Simulation summary

1. bare Cu(111), reaction AlMe2(OiPr) → AlMe(OiPr)* + Me* (AlMe2(OiPr) = isopropoxodimethylaluminium) at a full inhibitor layer of acetylacetone (enol) (bound by Hacac → C5H7O2* + ½ H2; 2.7 per nm²), 1.48 nm² cell, gas at 10 Pa: transition-state theory on rev-vdW-DF2//r2SCAN+rVV10 (remark: not checked against measurements; from a constrained structure, not a true saddle; the inhibitors move aside, over an unknown barrier; the product can fall back, so it assumes a further step that takes 1 s; the top may be a constrained point on the way into the layer; with estimated vibrations) log10 of the net turnover frequency in s⁻¹ at 150 °C, neglecting competing reactions -3.3, log10 of the net turnover frequency in s⁻¹ at 250 °C, neglecting competing reactions -4.4, log10 of the net turnover frequency in s⁻¹ at 350 °C, neglecting competing reactions -6.0
2. antiparallel bilayer of H-MoTe2 sliding from AbA BaB to AbA CbC stacking, sites lettered from the bottom, anions in capitals: rev-vdW-DF2 (remark: not checked against measurements) in-plane lattice constant held at the single-layer value 3.523 Å
3. gas-phase reaction Se(CF3)Cl → SeCl + CF3: r2SCAN-D4//PBE0-D3(BJ) bond strength as the dissociation enthalpy at T = 298 K 231.0 kJ mol⁻¹
4. gas-phase dissociation CH2NMe2 → NMe2 + CH2, parent molecule: dimethylaminomethyl radical: ωB97M-V//ωB97X-D3(BJ) (remark: not checked against measurements) ΔE_diss(0 K) 4.13 eV
5. Mo(110)-(2×1) with 0.5 ML of O in threefold hollow sites, O atom (in CH3O; bonded to C, and to 3 Mo of the surface) of the adsorbed product of the step MeOH → OMe* + H* (MeOH dissociates at a bond to H), coverage 0.89 per nm²: r2SCAN ΔSCF on r2SCAN+rVV10 geometries (remark: not checked against measurements; the product may have lower forms) core-level O 1s binding-energy shift (relative to O bonded to H and C in gaseous MeOH, after adding the adsorbate-free surface's work function) -2.07 eV, initial-state part of the O 1s shift (relative to O bonded to H and C in gaseous MeOH, after adding the adsorbate-free surface's work function) 2.45 eV, final-state (screening) part of the O 1s shift (relative to O bonded to H and C in gaseous MeOH, after adding the adsorbate-free surface's work function) -4.52 eV
6. monoclinic HfO2(001) with 7.6 bridging OH nm⁻², etch step *Hf + *OH + HF(g) + H2O(g) → *Hf-F + H2O(g) + H2O(g) (HF turning OH into H2O, with H2O as the proton's relay), 1.06 nm² cell: HSE06-D3(BJ)//r2SCAN+rVV10 (remark: not checked against measurements) total binding energy of the two co-adsorbed molecules before reaction (negative if bound) -1.48 eV, energy of the separated products relative to the separated reactants 0.19 eV, reaction energy with products still adsorbed, relative to the separated reactants -1.58 eV
7. Ir(111)-(2×2) with 0.25 ML of O in fcc sites, F atom (bonded to Ir of the surface) of intact adsorbed ClF3, coverage 0.98 per nm²: r2SCAN ΔSCF on r2SCAN+rVV10 geometries (remark: not checked against measurements; partly dissociated, with a bond stretched by over 18%; at best metastable, as a reacted form is lower) F 1s binding energy plus the adsorbate-free surface's work function, minus the 1s binding energy of F bonded to Cl in gaseous ClF3 at 1.71 Å from its heavy neighbor -4.06 eV, initial-state part of the F 1s shift (relative to F bonded to Cl in gaseous ClF3, 1.71 Å from its heavy neighbour, after adding the adsorbate-free surface's work function) -0.62 eV, final-state (screening) part of the F 1s shift (relative to F bonded to Cl in gaseous ClF3, 1.71 Å from its heavy neighbour, after adding the adsorbate-free surface's work function) -3.44 eV
8. single gas-phase pair of neutral Al and Cl atoms, lowest electronic state found, relative to the separate atoms: scalar-relativistic MP2 (remark: not checked against measurements) two-body interaction energy at 0.9 Å separation 90.92 eV, two-body interaction energy at 1 Å separation 62.35 eV, two-body interaction energy at 1.1 Å separation 41.54 eV, two-body interaction energy at 1.2 Å separation 26.06 eV, two-body interaction energy at 1.3 Å separation 15.01 eV, two-body interaction energy at 1.4 Å separation 7.443 eV
9. amorphous oxide of In and Zn in the atomic ratio 1:3, O atom (bonded to 4 Zn; 3.58 Å from the defect) at an O vacancy (charge 0; the missing O was bonded to 1 In and 3 Zn; nearest metals Zn at 1.7 Å, In at 1.9 Å, Zn at 2.1 Å, Zn at 2.4 Å and Zn at 3.2 Å): LAK on r2SCAN geometries (remark: such values missed their lab check; a learned potential made the glass; it may ionize in a larger cell) ¹⁷O quadrupole coupling constant (C_Q) 3.58 MHz
10. V_O near the a-Al2O3/a-InGa3Zn2O8 interface, 2.6 Å into the amorphous InGa3Zn2O8 from interface 1, at a site bonded to 1 Ga + 2 Zn: HSE06 hybrid DFT (remark: one site in one model; a metastable level; the glass itself may hold the carrier; this method missed its lab check; includes rebonding) vertical defect level above the valence band edge of amorphous InGa3Zn2O8, charge state +1 to 0 3.42 eV, E(q = 0, geometry of q = +1) − E(q = 0, relaxed geometry) 1.35 eV, vertical defect level above the valence band edge of amorphous InGa3Zn2O8, charge state 0 to +1 0.58 eV, E(q = +1, geometry of q = 0) − E(q = +1, relaxed geometry) 1.48 eV, total mass-weighted displacement, +1/0 12.4 amu^½ Å
11. OSG network (SiCOH) of composition Si32C16O48H32 whose bridging units are 25% CH2, reaction Si-O + H2O → Si-OH + H-O of one molecule with one Si-O bond, at one 1.62 Å bond picked for a low product, with the attacked Si bonded to 4 O, and the leaving O to 2 Si at an angle of 162° to the bond, in the product: r2SCAN+rVV10 (remark: the glass is a bond-switching model) net atomic charge on the attacked Si (Bader) 3.26 e, atoms-in-molecules (AIM) net charge of the leaving oxygen -1.49 e, Bader charge of the oxygen from the molecule -1.50 e, atoms-in-molecules (AIM) net charge of the transferred hydrogen 0.68 e
12. Ti adatom on Ti(0001): r2SCAN+rVV10 (remark: this method missed its lab check on metal adatoms) adsorption energy relative to the free atom (negative = bound) -4.198 eV
13. [TiCl4(H2O)2] in aqueous solution, octahedral, singlet: B3LYP-D4/C-PCM with no outer waters highest harmonic vibrational frequency 3808 cm-1
14. freestanding (100)-oriented Hf0.5Zr0.5O2 thin film 2 cation layers thick, cut from the ferroelectric orthorhombic Pca2_1 phase, polar axis c, Hf and Zr in alternate planes, with 2 × (O replaced by 2 F) on each face per 26 Å² cell: r2SCAN on r2SCAN+rVV10 geometries (remark: not checked against measurements; rough, as the bare film leaves this phase) substitution energy per O replaced with 2 F, relative to the clean slab, with HF as reactant and H2O as by-product (negative if exothermic) -2.094 eV
15. AlN (wurtzite), Sc content 16.7% of all cation sites, Sc in alternate (0001) layers only, stress-free, Al40Sc8N48 cell, single domain: DFT-LDA piezoelectric stress constant e33 1.99 C/m2, piezoelectric stress constant e31 -0.69 C/m2, piezoelectric stress constant e15 -0.33 C/m2, piezoelectric modulus e31,f of a laterally clamped film -1.60 C/m2
16. diamond cubic Si (space group Fd-3m), N on Si's site next to Sb on Si's site, charge 0, C3v symmetry: HSE06 at r2SCAN's lattice mean N–Si distance over 3 neighbors of the defect N atom in a 64-site cell with one k-point 1.835 Å
17. amorphous phase of In-Ga-Zn-O with 2:1:2 cation stoichiometry, 14 O atoms (those within 4 Å of the defect) at an O vacancy holding one H (charge -1; as H on metal; the missing O was bonded to 1 In, 1 Ga and 1 Zn; nearest metals Ga at 1.8 Å, Zn at 2.0 Å, In at 2.5 Å, Zn at 3.0 Å and Zn at 3.3 Å): r2SCAN meta-GGA (remark: not checked against measurements; a learned potential made the glass; it may ionize in a larger cell; metals trap two of the electrons, and in HSE06 such forms are almost never as stable as charge +1; includes a lasting rearrangement of the glass; without the cell's charged background, about 0.2 eV higher per unit of positive charge) site-averaged initial-state O 1s CLBE shift relative to the same sites without the defect 0.10 eV
18. EtSH adsorbed on bare anatase TiO2(101), coverage 0.86 per nm², intact: r2SCAN+rVV10 (remark: not checked against measurements) adsorption energy (negative if bound) -1.02 eV
19. F diffusion in bulk bcc W: RPBE (remark: the same calculation in r2SCAN missed its lab check) energy of F in the substitutional position above its ground-state configuration there 0.00 eV, energy of the F interstitial relative to the lowest-energy F configuration there 0.81 eV
20. a-SiO2 (4.1 OH/nm²), reaction O-H* + Ti(NMe2)4 → O-Ti(NMe2)3* + HNMe2 (Ti(NMe2)4 = tetrakis(dimethylamido)titanium) at a full inhibitor layer of acetic acid (bound by AcOH + OH* → C2H3O2* + H2O; 3.4 per nm²), 1.45 nm² cell, gas at 10 Pa: transition-state theory on optB88-vdW//r2SCAN+rVV10 (remark: not checked against measurements; from a constrained structure, not a true saddle; one patch of a glass that a learned potential made; the slab has a lower form; with estimated vibrations) log10 of the net turnover frequency in s⁻¹ at 150 °C, neglecting competing reactions -5.9, log10 of the net turnover frequency in s⁻¹ at 250 °C, neglecting competing reactions -5.7, log10 of the net turnover frequency in s⁻¹ at 350 °C, neglecting competing reactions -5.6
21. antipolar orthorhombic (Pbca) Hf0.5Zr0.5O2 with Al on 6.25% of the cation sites, Ge on 3.12% of the cation sites and compensating vacancies on 1.56% of the O sites, stress-free, one quasi-random Zr15Hf14Al2GeO63 cell: r2SCAN+rVV10 (remark: not checked against measurements) calculated energy gap (counting any defect levels) 4.12 eV
22. low-density non-crystalline InGaZnO4 (mass density 5.24 g/cm³), In atom (bonded to 5 O; 3.54 Å from the defect) at interstitial H (charge -1; as H on metal; nearest metals Ga at 1.6 Å, In at 2.7 Å, Ga at 2.7 Å, Ga at 2.9 Å and Zn at 2.9 Å): r2SCAN meta-GGA (remark: not checked against measurements; a learned potential made the glass; usually not the lowest form at this charge; without the cell's charged background, about 0.2 eV higher per unit of positive charge; with the core hole its sign may differ) initial-state chemical shift of the In 1s binding energy from its mean in the defect-free film -0.45 eV, change in the atom's initial-state In 1s binding energy on introducing the defect -0.06 eV
23. amorphous phase of In-Ga-Zn-O with 2:1:1 cation stoichiometry, O atom (neighbours Zn at 1.88 Å (which has 4 O), Zn at 1.89 Å (4 O), In at 2.09 Å (6 O)), defect-free, quenched sample 3, 1 eV broadening, energy scale calibrated to ZnO's measured peak: LAK with a full core hole on r2SCAN geometries (remark: not checked against measurements; a learned potential made the glass) peak absorption cross section at the oxygen K edge (1st peak out of 2) 0.82 Mb, absolute height of the 2nd of 2 peaks in the oxygen K-edge absorption spectrum 0.97 Mb
24. Ta3N5 (space group Cmcm), Zn on Ta's site, on the 8f site with 6 N neighbours at a mean 2.09 Å: r2SCAN with HSE06 band edges E(+1/0) - E_VBM 0.97 eV, E_CBM - E(+1/0) 1.30 eV